Calculated properties

## Ta₄MoFe (Cmmm, no. 65)
DFT (r2SCAN) results
mass per unit volume: 14.78 g/cm3
decomposition energy (negative if stable): 22 meV per atom
crystal binding energy relative to isolated atoms: 7.11 eV atom⁻¹
density of states at the Fermi energy: 0.53 per eV per atom

## Th₂C (R-3m, no. 166)
vdW-DF3-opt2 results
mass per unit volume: 10.97 g/cm3
decomposition energy (negative if stable): 36 meV per atom
density of states at the Fermi energy: 1.21 per eV per atom

## Fe₃Al₂Si₃ (P-1, no. 2)
DFT (r2SCAN) results
mass per unit volume: 5.31 g/cm3
decomposition energy (negative if stable): -14 meV per atom
crystal binding energy relative to isolated atoms: 4.69 eV atom⁻¹

## Sm₂CuAs₃O (Pnma, no. 62)
DFT (r2SCAN) results
mass per unit volume: 7.34 g/cm3
decomposition energy (negative if stable): -7 meV per atom
density of states at the Fermi energy: 0.11 per eV per atom